Calculated properties

Crystal & Space group & Case & Functional & Remark & Highest-frequency Γ mode without LO–TO splitting [cm⁻¹] \\
\hline
tetragonal Ta$_{7}$Ir & I4/mmm & - & r²SCAN & without LO-TO splitting & 193 \\
monoclinic TlZnInI$_{2}$Br$_{4}$ & C2 & - & rev-vdW-DF2 & without LO-TO splitting & 177 \\
cubic TiVCr$_{4}$ & F$\bar{4}$3m & - & PBEsol & without LO-TO splitting & 455 \\
cubic dicobalt silicide (Co$_{2}$Si) & Fm$\bar{3}$m & - & HSE06 & doubtful: the result may have an error that comes from the set-up or the analysis; without LO-TO splitting & 650 \\
CaCrMnP2 & I-4m2 & +3% biaxial strain in the (100) plane, other dimensions held & r²SCAN & doubtful; without LO-TO splitting & 366 \\
tetragonal AlB$_{4}$N$_{5}$ & I$\bar{4}$m2 & at a pressure of 2.5 GPa & PBEsol & without LO-TO splitting & 1197 \\
PtAgZn2 & Fm-3m & - & HISS & without LO-TO splitting & 173 \\
gamma-lithium aluminium oxide & - & - & r²SCAN & without LO-TO splitting & 847 \\
tetragonal ordered Cd$_{2}$Sn$_{0.5}$Si$_{0.5}$O$_{4}$ & I$\bar{4}$ & - & r²SCAN & without LO-TO splitting & 880 \\
orthorhombic TiPd martensite & - & +2.4% biaxial strain parallel to (100) & HSE06 & without LO-TO splitting & 223 \\
trigonal Ca$_{3}$Ag$_{2}$Zn$_{2}$P$_{4}$ & P$\bar{3}$m1 & - & PET-OMat-S (machine-learned potential) & without LO-TO splitting & 288 \\
Na2H2ClF3 & Pm & - & HSE06 & without LO-TO splitting & 2459 \\
trigonal barium digermanide (BaGe$_{2}$) & P$\bar{3}$m1 & at the lattice parameters of BaSi$_{2}$ & PBEsol & without LO-TO splitting & 252 \\
tetragonal LiZn$_{2}$GaAl & I$\bar{4}$m2 & - & r²SCAN & without LO-TO splitting & 272 \\
ZrSnO4 & I-4m2 & +2.4% biaxial strain in the (001) plane, other dimensions held & PET-OMat-S (machine-learned potential) & without LO-TO splitting & 603 \\
ZrIn2Ga & I4/mmm & - & PET-OMAD-S (machine-learned potential) & without LO-TO splitting & 186 \\